DFT results

DFT-r2SCAN run on cubic CaF₂ (#225), CaF2-type, under uniaxial tensile stress along [111] (remark: not checked against measurements; in r2SCAN an instability sets in before the peak) finished: engineering tensile strain at peak stress = 15 %
DFT-PBEsol run on tetragonal BaTiO₃ (#99), tetragonal perovskite structure, in tension along [001], other stresses relaxed (remark: not checked against measurements; in r2SCAN the structure is unstable, or nearly so, even before it's strained; another distortion may set in much earlier; the functionals may not fail in the same way; earlier instabilities weren't tested) finished: engineering tensile strain at peak stress = 10 %
DFT-PBEsol run on cubic Si (#227), [210] tensile deformation with full transverse and shear relaxation (remark: not checked against measurements) finished: engineering tensile strain at peak stress = 17.5 %
RPBE run on cubic Al (#225), [100] tensile deformation with full transverse and shear relaxation (remark: not checked against measurements; in r2SCAN an instability sets in before the peak) finished: engineering tensile strain at peak stress = 35 %
RPBE run on monoclinic HfO₂ (#14), monoclinic baddeleyite phase, a < b < c, β = 100°, [010] tension, all other stress components relaxed (remark: not checked against measurements) finished: engineering tensile strain at peak stress = 7.5 %
RPBE run on LiNbO3 (R3c), LiNbO3-type structure, in tension along [2-1-13], other stresses relaxed (remark: not checked against measurements) finished: engineering tensile strain at peak stress = 5.5 %
DFT-r2SCAN run on Fe (Im-3m), in tension along [111], other stresses relaxed (remark: not checked against measurements; functionals differ widely for this metal; in PBEsol an instability sets in before the peak) finished: engineering tensile strain at peak stress = 30 %
DFT-PBEsol run on Si3N4 (P63/m), β-Si3N4-type structure, in tension along [2-1-10], other stresses relaxed (remark: not checked against measurements; the crystal gives way abruptly) finished: engineering tensile strain at peak stress = 20.3 %
DFT-PBEsol run on rhombohedral LiTaO₃ (#161), structure type LiNbO₃, tensile axis ∥ [101̄1̄], other σ_ij = 0 (remark: not checked against measurements) finished: engineering tensile strain at peak stress = 8.5 %
DFT-PBEsol run on orthorhombic TiSi₂ (#70), C54-type structure, setting with b < a < c, [100] tensile loading, remaining stresses relaxed to zero (remark: not checked against measurements) finished: engineering tensile strain at peak stress = 13.2 %